First-principles data

Formula & Symmetry & Method & Result \\
\hline
SrMg₅In₆ & Cmmm & DFT-r2SCAN & ε′(633 nm) -23; imaginary part of the dielectric constant at a wavelength of 633 nm 16 \\
Ca₂Rh₂In₃Sn & Cm & DFT-r2SCAN & imaginary part of the dielectric constant due to interband transitions at 3 eV 10; imaginary part of the dielectric constant due to interband transitions at 5 eV 6.4 \\
IrPtSn2 & Pmma & DFT-r2SCAN & intraband plasma frequency 6.16 eV; r.m.s. Fermi speed 8.75 ×10⁵ m/s; λ × ρ_0 11.9 ×10⁻¹⁶ Ω m²; smallest principal plasma frequency 5.08 eV; maximum plasma energy ħω_p 6.68 eV; ρ × λ (best axis) 9.92 ×10⁻¹⁶ Ω m² \\
Rh₂PtGa₂ & P-3m1 & DFT-r2SCAN & unscreened intraband plasma energy 6.23 eV; minimum unscreened plasma energy over polarizations 5.81 eV; energy of the lowest plasmon mode 19.85 eV; plasmonic quality factor −ε_1/ε_2 at 633 nm 0.17; total solar absorptance of an opaque surface 38 %; visible transmittance T_vis at a film thickness of 10 nm 26 % \\
MoCrMn & Imma & DFT-r2SCAN & V_zz(Mo) -2.31 ×10²¹ V/m²; electric field gradient asymmetry η at the molybdenum nucleus 0.86; modulus of the molybdenum nuclear quadrupole coupling e²Qq/h 1.23 MHz; highest Mo NQR frequency 0.333 MHz; V_zz(Cr) 1.79 ×10²¹ V/m²; electric field gradient asymmetry η at the chromium nucleus 0.61 \\
C12H9F3N2Si & P-1 & r2SCAN+rVV10 & electron effective mass 3.30 m_0 \\
Mg₃PuZr₂N₆ & C2/m & DFT-r2SCAN & electron effective mass 2.40 m_0 \\
NOClF₄ & I4cm & r2SCAN+rVV10 & E_f -0.67 eV per atom \\
TiIBr₂ & Amm2 & r2SCAN+U+rVV10 & average Bader charge of Ti 1.72 e; average Bader charge of I -0.51 e; average Bader charge of Br -0.61 e \\
Cu₂Mg₃(AsO₄)₃ & C2/c & DFT-r2SCAN & nearest-neighbour bond length d(As–O) 1.68 Å; nearest-neighbour bond length d(Cu–O) 1.86 Å; nearest-neighbour bond length d(Mg–O) 2.04 Å \\
Heusler YAu₂In & Fm-3m & DFT-r2SCAN & E_f -0.77 eV per atom \\
ordered Al₂CSe₀.₅S₀.₅ & I-4 & DFT-r2SCAN & compression modulus 115 GPa \\
EuCN₂ & Pnma & DFT-r2SCAN & hole effective mass along c 4.5 m_0; hole mass along the b-axis 7.6 m_0; hole mass along the a-axis 32 m_0 \\
RbAg₂AsS₄ & I222 & r2SCAN+rVV10 & E_f -0.46 eV per atom \\
ordered TiPtIn₀.₅Al₀.₅ & P-6m2 & DFT-r2SCAN & G-modulus 51.4 GPa; E-modulus 139 GPa; Poisson's ratio σ 0.35; density ρ 10.6 g/cm3; bulk modulus under hydrostatic loading 154 GPa; universal elastic anisotropy index 0.72 \\
RbAg2CrCl8 & P-1 & r2SCAN+U+rVV10 & valence-band separation E_v1 − E_v2 within the VBM spin channel 0.13 eV \\
K₂Y₂TeS₆ & C2/m & r2SCAN with spin–orbit coupling & energy separation of the spin-split valence bands 0.00 meV; valence-band spin-splitting coefficient α 0.00 eV Å; conduction-band spin splitting 0.00 meV; k-linear conduction-band spin-splitting coefficient 0.00 eV Å \\
Nb₄AuIn & Cmmm & DFT-r2SCAN & compression modulus 164 GPa \\
HgSc₂Se₄ & Fd-3m & r2SCAN+rVV10 & theoretical E_gap 0.07 eV \\
IrPt6Zn & C2/m & DFT-r2SCAN & elastic stiffness constant C44 96.3 GPa; elastic stiffness constant C55 61.5 GPa; elastic stiffness constant C66 97.1 GPa; elastic stiffness constant C15 -8.6 GPa; elastic stiffness constant C25 -1.5 GPa; elastic stiffness constant C35 19.2 GPa \\
NbVRh₂ & P4/mmm & DFT-r2SCAN & average Bader charge of Nb 1.00 e; average Bader charge of V 1.13 e; average Bader charge of Rh -1.06 e \\
Ba₃BiP & Pnma & r2SCAN+rVV10 & elastic stiffness constant C44 11.2 GPa; elastic stiffness constant C55 15.8 GPa; elastic stiffness constant C66 14.9 GPa \\
Rh2AuZn8 & C2/m & DFT-r2SCAN & colour parameter L* 79; CIELAB red-green coordinate a* 1; yellowness (b*) 6; chroma C* 6 \\
ScNi₄Zn₈ & I4/mmm & DFT-r2SCAN & colour parameter L* 79; CIELAB red-green coordinate a* -1; yellowness (b*) -1; chroma C* 1 \\